YScCS in R3m, (11-20) surface, 5.3 Å film | WC | conduction band minimum below the vacuum level 2.7 eV
TiCrIrZn in F-43m | LDA | density of states within about 0.2 eV of the Fermi energy 0.356 states/eV per atom | mean Fermi speed 2.268 10⁵ m/s | spin polarization near EF -67.98 % | max. atomic spin moment ms 2.718 μB
Co2Ni in I41/amd | BEEF-vdW (remark: doubtful: it includes the strain energy of another functional's geometry) | formation energy from the elements 0.0 eV atom⁻¹
SrLaGaO4 in I4mm, (100) surface, 7.7 Å film | r2SCAN | ionisation energy 4.8 eV
Ni4Cu3Al in Pmm2, Hg(Al), 1 in 4 | LDA | density of states within about 0.4 eV of the Fermi energy 0.852 states/eV per atom
Sc7InN8 in Pmmm, Si(N) (site 2 of 5), 1 in 16 | PBEsol (remark: doubtful) | net spin magnetic moment per cell 0.376 μB | max. atomic spin moment ms 0.097 μB
Sc3Se2S in Immm, (001) facet, 5.7 Å film | HSE06 | calculated electronic band gap 0.0 eV
Fr2NiCl6 in Fm-3m, (110) facet, 14.5 Å film | r2SCAN | ionisation energy 6.9 eV
SrLaPt2As2 in P-3m1, (11-20) facet, 6.4 Å film | BEEF-vdW (remark: doubtful: it includes the strain energy of another functional's geometry) | E_surf 1.0 J/m²
Hf6GeAs2 in P31m | mBEEF | density of states within about 0.4 eV of the Fermi energy 0.445 states/eV per atom
PtPdCu2, thin (110)-oriented layer, about 8 Å thick, with Mg for the outermost Cu | r2SCAN | density of states within about 0.2 eV of the Fermi energy 0.340 states/eV per atom
Rh3In in I4/mmm | r2SCAN | density of states within about 0.4 eV of the Fermi energy 0.975 states/eV per atom
Mg3ScZn8 in P3m1, Mg(Zn)[0] (site 2 of 4), 36-atom cell | r2SCAN | average outward displacement of the defect's nearest neighbors 0.052 angstrom | maximum host-atom displacement 0.075 angstrom
Hf2S3Te in C2/m, free-standing 2D crystal, 1 layer | rev-vdW-DF2 (remark: doubtful: it includes the strain energy of another functional's geometry) | formation energy from the elements -1.5 eV atom⁻¹
Y8CGe3Te4 in R-3m, Y(i)[0], 32-atom cell | LDA (remark: doubtful: the moment doesn't fit the electron count, so bands are partly filled on this k-mesh) | net spin magnetic moment per cell 0.667 μB | max. atomic spin moment ms 0.178 μB
Ga2AlB5N8 in Pm, V(N)[0] (site 5 of 8), 32-atom cell, from the pure elements | PET-OMat-S (machine-learned potential) | E_form 5.5 eV
Sn3S4Te2 in C2/m | HSE06+D3(BJ) | density of states within about 0.4 eV of the Fermi energy 0.071 states/eV per atom
In2Ga2S3Te3, free-standing 2D crystal | r2SCAN+SOC (remark: doubtful) | conduction band minimum below the vacuum level 4.7 eV
Cu2TiTe3 in P21/m, sheet, 2 layers | TASK | conduction band minimum below the vacuum level 4.2 eV
Sr2SnS3 in C2/c, (110) facet, 10.8 Å film | r2SCAN (remark: doubtful: it includes the strain energy of another functional's geometry) | E_surf 0.6 J/m²
Sr2CuCrO3S in P4/nmm, (100) facet, 5.8 Å film | PBEsol+DMFT | maximum long-time d-shell magnetic moment in the paramagnetic phase 2.912 μB | largest instantaneous d-shell moment m_inst 3.064 μB
TiSn4S2Se8 in P3m1, Se(S)[0] (site 1 of 2), 60-atom cell, from the pure elements | TM (remark: doubtful: it includes the strain energy of another functional's geometry) | E_form 0.1 eV
Cd7HgS6Te2 in P3m1 | B1WC | calculated largest gap near EF 0.284 eV | calculated highest occupied to lowest unoccupied eigenvalue gap 0.284 eV
Cu2CdSiSe3Te in Cm, (010) surface, 8.2 Å film | HSEsol | ionisation energy 6.1 eV
Zr12Ag2ZnGa in Fm-3 | BLYP | density of states within about 0.4 eV of the Fermi energy 1.032 states/eV per atom
MgY2Rh in P4/mmm | PBEsol | density of states within about 0.4 eV of the Fermi energy 0.794 states/eV per atom
Pt5Se9Te in P1, Bi(Pt) (site 5 of 5), 1 in 10 | r2SCAN-L (remark: doubtful: it includes the strain energy of another functional's geometry) | substitutional energy 1.2 eV
MgInAlO4 in Cm, Si(Al) (4-fold site), 1 in 4 | LDA (remark: doubtful: it includes the strain energy of another functional's geometry) | substitutional energy 2.5 eV
cubic In2O3 | PBEsol0 | calculated largest gap near EF 3.392 eV | calculated highest occupied to lowest unoccupied eigenvalue gap 3.392 eV [observed: optical gap 3.7 eV]
Ba2LaRuO6 in R-3, F(O), 1 in 18 | HSE06 (remark: not the ground state) | calculated highest occupied to lowest unoccupied eigenvalue gap 0.269 eV | net spin magnetic moment per cell 8 μB | max. atomic spin moment ms 2.181 μB
Si in P21/m, (110) facet, 9.7 Å film, hydrogen-capped | HSE06 | calculated electronic band gap 1.7 eV [observed: bulk Si (phase not stated): band gap 1.12 eV (298 K, indirect, bulk)]
Ti4NbGa3 in I4/mcm, (101) facet, 11.2 Å film | PBEsol | density of states within about 0.2 eV of the Fermi energy 1.148 states/eV per atom | spin polarization near EF -5.66 % | max. atomic spin moment ms 0.587 μB